Compound & Space group & System & Theory & Remark & Computed E_gap [eV] & observed \\
\hline
MgCdZn3Te5 & R3m & - & HISS+SOC & - & 2.1 & - \\
Fe2Co & I4/mmm & - & hybrid DFT (HSE06) & - & 0.0 & - \\
Mg5PdAl & P4/mmm & on the lattice of Mg5PdIn & BLYP & - & 0.0 & - \\
Ga4AlNAs4 & R3m & - & hybrid DFT (HSE06) & - & 0.0 & - \\
Sn2TiSiO6 & R3 & at the lattice parameters of Sn2HfSiO6 & hybrid DFT (HSE06) & - & 2.4 & - \\
Ag2Cd2I3Cl3 & Cm & - & DFT (r2SCAN) & - & 1.5 & - \\
Mg2Pt3Zn3 & Amm2 & - & DFT (PBEsol) & - & 0.0 & - \\
RbLiCd3O4 & Cm & - & DFT (PBEsol) & - & 0.8 & - \\
2H-MoTe2 & P63/mmc & - & hybrid DFT (HSE06) & - & 1.1 & band gap = 1.0 eV (2H, bulk, indirect) \\
Zn4P2IBr & I-4 & - & DFT (PBEsol) & - & 1.7 & - \\
TaNbPt2 & C2/m & - & HSE12s & - & 0.0 & - \\
Al4Se3S3 & Cm & +1% strain along the [001] axis, no transverse cell relaxation & evGW0@PBEsol & - & 2.5 & - \\
AlB2N3 & P3m1 & at 2.5 GPa & PBEsol+D3 & - & 2.8 & - \\
CsCoO2 & P4/nmm & - & HISS & not the ground state & 3.5 & - \\
SrCaSe4 & C2 & - & PBE0 & - & 2.1 & - \\
Mg4IrPdIn2 & P-6m2 & - & hybrid DFT (HSE06) & - & 0.0 & - \\